{"compound": "CaHfIr", "space_group": "P4/nmm", "method": "time-dependent r2SCAN", "main EELS peak energy (TDDFT) [eV]": 14.1}
{"compound": "FeRh6B3", "space_group": "Cm", "method": "time-dependent r2SCAN", "main EELS peak energy (TDDFT) [eV]": 29.6}
{"compound": "rhombohedral ZrNb3C4", "space_group": "R-3m", "method": "time-dependent LDA", "main EELS peak energy (TDDFT) [eV]": 23.6}
{"compound": "orthorhombic Cs2IrOCl5", "space_group": "Cmcm", "method": "time-dependent r2SCAN", "main EELS peak energy (TDDFT) [eV]": 22.7}
{"compound": "tetragonal Zn5Se4S", "space_group": "I-4", "method": "time-dependent r2SCAN", "main EELS peak energy (TDDFT) [eV]": 16.7}
{"compound": "monoclinic Eu2Os2B2C", "space_group": "C2/m", "method": "time-dependent r2SCAN", "main EELS peak energy (TDDFT) [eV]": 31.7}
{"compound": "lacunar spinel GaV4Se8", "space_group": "F-43m", "method": "time-dependent r2SCAN", "main EELS peak energy (TDDFT) [eV]": 20.4}
{"compound": "monoclinic FeSiB", "space_group": "C2/m", "method": "time-dependent r2SCAN", "main EELS peak energy (TDDFT) [eV]": 23.0}
{"compound": "TiAuAl", "space_group": "P63/mmc", "method": "time-dependent r2SCAN", "main EELS peak energy (TDDFT) [eV]": 18.5}
{"compound": "tetragonal Ta3Si4", "space_group": "I4/mmm", "method": "time-dependent r2SCAN", "main EELS peak energy (TDDFT) [eV]": 20.8}
{"compound": "orthorhombic Cr3B4", "space_group": "Immm", "method": "time-dependent r2SCAN", "main EELS peak energy (TDDFT) [eV]": 25.2}
{"compound": "monoclinic Ba4Ir3O10", "space_group": "P2_1/c", "method": "time-dependent r2SCAN", "main EELS peak energy (TDDFT) [eV]": 28.5}
{"compound": "K2PtCl6-type cesium hexachlorotechnetate(IV)", "method": "time-dependent r2SCAN", "main EELS peak energy (TDDFT) [eV]": 23.4}
{"compound": "orthorhombic titanium monoboride", "space_group": "Pnma", "method": "time-dependent r2SCAN", "main EELS peak energy (TDDFT) [eV]": 21.5}
{"compound": "rhombohedral Li12Mg6Al", "space_group": "R-3", "method": "time-dependent r2SCAN", "main EELS peak energy (TDDFT) [eV]": 9.4}
{"compound": "rhombohedral ZrNbC2", "space_group": "R-3m", "method": "time-dependent r2SCAN", "main EELS peak energy (TDDFT) [eV]": 22.5}
{"compound": "trigonal Ba3CaIr2O9", "space_group": "P-3m1", "method": "time-dependent r2SCAN", "main EELS peak energy (TDDFT) [eV]": 27.5}
{"compound": "cubic perovskite barium ruthenium trioxide", "space_group": "Pm-3m", "method": "time-dependent r2SCAN", "main EELS peak energy (TDDFT) [eV]": 28.6}
{"compound": "orthorhombic Hf2GeSi3", "space_group": "C222_1", "method": "time-dependent r2SCAN", "main EELS peak energy (TDDFT) [eV]": 19.1}
{"compound": "monoclinic SrLaNiRuO6", "space_group": "Pc", "method": "time-dependent r2SCAN", "main EELS peak energy (TDDFT) [eV]": 31.0}
{"compound": "orthorhombic BaFeF4", "space_group": "Cmc2_1", "method": "time-dependent r2SCAN", "main EELS peak energy (TDDFT) [eV]": 27.1}
{"compound": "orthorhombic Ca2GaN", "space_group": "Cmcm", "method": "time-dependent r2SCAN", "main EELS peak energy (TDDFT) [eV]": 12.4}
{"compound": "cubic Co20Al3B6", "space_group": "Fm-3m", "method": "time-dependent r2SCAN", "main EELS peak energy (TDDFT) [eV]": 24.4}
{"compound": "monoclinic Co3Ir5", "space_group": "C2/c", "method": "time-dependent r2SCAN", "main EELS peak energy (TDDFT) [eV]": 31.4}